First-principles data

Within MVS, C8H4As2 (#14) (remark: doubtful) is found to have a density of states within about 0.4 eV of the Fermi energy of 0.023 states/eV per atom.
Within HSE06, HfZr5C6 (#12) is found to have a density of states within about 0.4 eV of the Fermi energy of 0.104 states/eV per atom.
Within PBEsol, Ni2GaSnAl (#10) is found to have a density of states within about 0.4 eV of the Fermi energy of 0.255 states/eV per atom.
Within PBEsol, Ba2Ru3O8 (#12) (under biaxial strain of -3.6% in the (001) plane) is found to have a density of states within about 0.4 eV of the Fermi energy of 0.625 states/eV per atom, a total energy per atom referenced to zero strain of 11.24 meV atom⁻¹ and an average in-plane stress (tensile positive) of -2.857 GPa.
Sn5ZnSe3Te3 (#156) (fixed Cd5ZnSe3Te3 cell) was studied in PBEsol, where its density of states within about 0.4 eV of the Fermi energy equals 0.371 states/eV per atom.
Rb2CrCl2Br2 (#139) (ferromagnetic (001) sheets with alternating magnetization) was studied in MVS, where its density of states within about 0.4 eV of the Fermi energy equals 0.142 states/eV per atom and its largest on-site spin moment equals 3.830 Bohr magnetons.
Within HSE06, Zr3TiPd12 (#164) is found to have a density of states within about 0.4 eV of the Fermi energy of 0.187 states/eV per atom.
Within LAK, Au8In2Bi (#2) is found to have a density of states within about 0.4 eV of the Fermi energy of 0.298 states/eV per atom.
Within AM05, NbMn2Ga (Fm-3m) (spins alternating (001) planes) is found to have a density of states within about 0.4 eV of the Fermi energy of 1.378 states/eV per atom and a largest on-site spin moment of 0.000 Bohr magnetons.
Within HSE06, TiVMn4 (P-3m1) (on the lattice of TiNbMn4) is found to have a density of states within about 0.4 eV of the Fermi energy of 0.881 states/eV per atom.
Within r²SCAN, Cr4Fe2AlGa (#59) ((010) biaxial strain, ε∥ = -3%, ε⊥ = 0) is found to have a density of states within about 0.4 eV of the Fermi energy of 0.661 states/eV per atom and an average in-plane stress (tensile positive) of -20.72 GPa.
InSnBi (#215) was studied in r²SCAN+rVV10 (remark: doubtful), where its density of states within about 0.4 eV of the Fermi energy equals 0.547 states/eV per atom.
Cu3ZnAl2 (#74) (under biaxial strain of -1.2% in the (001) plane) was studied in r²SCAN, where its density of states within about 0.4 eV of the Fermi energy equals 0.164 states/eV per atom, its total energy per atom referenced to zero strain equals 3.756 meV atom⁻¹ and its average in-plane stress (tensile positive) equals -3.718 GPa.
Within PBEsol+D3(BJ), AgSbTe (#62) is found to have a density of states within about 0.4 eV of the Fermi energy of 0.153 states/eV per atom.
Within vdW-DF2, RhMnNi2Se8 (C2/m) (at 4 GPa) (remark: not the ground state) is found to have a density of states within about 0.4 eV of the Fermi energy of 0.457 states/eV per atom, a spin polarization near the Fermi level of -15.94 % and a largest on-site spin moment of 2.557 Bohr magnetons.
Within LDA, Ta3NbMo2 (I4/mmm) (+1% biaxial strain in the (001) plane) is found to have a density of states within about 0.4 eV of the Fermi energy of 1.005 states/eV per atom.